Simulation summary

## BaNiO2 (Cmcm), Au substituting for Ni, 1 in 8
SOGGA results
remark: doubtful: it includes the strain energy of another functional's geometry
substitution energy: 2.56 eV

## TiAl2Cl8 (C2/c)
DD-RSH-CAM results
remark: doubtful
calculated largest spacing between adjacent energy levels near the Fermi level: 5.684 eV

## YSc4AlN6 (P2/m, #10), neutral scandium vacancy defect (v_{Sc}) (site 2 of 2), 24 atoms per supercell
PBEsol results
remark: doubtful: the moment doesn't fit the electron count, so bands are partly filled on this k-mesh
calculated largest spacing between adjacent energy levels near the Fermi level: 0.338 eV
calculated HOMO-LUMO gap: 0.000 eV

## Ti2Co3Al (Cmmm, #65), (100)-oriented surface, 8.2-Å-thick slab
N12 results
DOS within ~0.2 eV of EF: 0.799 states/eV per atom
largest on-site spin moment: 0.001 μB

## ordered Sn0.125Ge0.875 (R3, #146), neutral germanium vacancy defect (v_{Ge}) (site 3 of 3), 32 atoms per supercell
r²SCAN results
average displacement of first-nearest-neighbor atoms away from the defect site: -0.318 Å
maximum atomic displacement in the host lattice: 1.129 Å

## WPd4 (I4/m), (001) surface, 9.6 Å film
EAM (force field) results
surface energy per unit area: 1.71 J m⁻²

## ordered PbS0.25Se0.75 (C2/m, #12), (010)-oriented surface, 10.7-Å-thick slab
PBEsol results
surface energy per unit area: 0.49 J m⁻²

## V2MoB4 (Immm, #71)
PBEsol results
remark: without LO-TO splitting
top zone-centre optical mode: 818 cm-1

## Mg2Pt3Ga2 (R-3m, #166), indium-on-gallium substitution (In_{Ga}), 1 out of 14
PBEsol results
substitution energy: 0.61 eV

## LaAuO (R-3m, #166), (11-20)-oriented surface, 10.1-Å-thick slab
vdW-DF2 results
valence band maximum below the vacuum level: 3.85 eV

## Cs2MnCl6 (Fm-3m, #225)
PBEsol results
magnetization M: 0.33 μB per atom

## LaNiBi (F-43m, #216), (110)-oriented surface, 7.0-Å-thick slab
HSEsol results
calculated smallest direct gap: 0.246 eV

## MnCo3B2 (Fmm2, #42), (110)-oriented surface, 3.6-Å-thick slab
PBEsol results
magnetization M: 1.06 μB per atom

## Ti4AuSiN2 (P-6m2), neutral N-on-Si antisite, 32-atom cell, from the pure elements
SOGGA results
remark: doubtful: it includes the strain energy of another functional's geometry
E_form: 1.55 eV

## NbSe2Cl2 (P-1, #2), two-dimensional crystal, N = 2 layers
rev-vdW-DF2 results
conduction band minimum below the vacuum level: 4.25 eV

## KLiRhF6 (P312, #149), (11-20)-oriented surface, 10.5-Å-thick slab
r²SCAN results
largest on-site spin moment: 0.627 μB

## Ni2CuAl4 (C2/m, #12)
LDA results
DOS within ~0.4 eV of EF: 0.310 states/eV per atom

## Hg5ZnS3Se3 (P3m1, #156), chlorine-on-sulfur substitution (Cl_{S}) (site 3 of 3), 1 out of 9
r²SCAN results
remark: doubtful
substitution energy: -0.23 eV

## La2PtCuGe4 (Amm2, #38), (010)-oriented surface, 10.9-Å-thick slab
r²SCAN results
surface energy per unit area: 1.17 J m⁻²

## Mg4ZrZn5 (P4/mmm), (110) surface, 6.8 Å film
r²SCAN results
workfunction: 3.99 eV

## TiTaNbRh (F-43m)
HSE06 results
DOS within ~0.2 eV of EF: 0.813 states/eV per atom
mean Fermi velocity ⟨vF⟩: 3.969 10⁵ m/s

## SrPuO4 (R-3m, #166)
MS-B86bl results
magnetization M: 0.33 μB per atom

## Bi2Sb2S3Te3, Pb substituting for Bi in a sheet, 1 in 4
HSE06 results
calculated HOMO-LUMO gap: 0.050 eV

## Pd8AuSn6 (R-3, #148), neutral palladium vacancy defect (v_{Pd}) (8-fold site), 30-atom cell, chemical potentials of the pure elements
LDA results
remark: doubtful: it includes the strain energy of another functional's geometry
E_form: 1.25 eV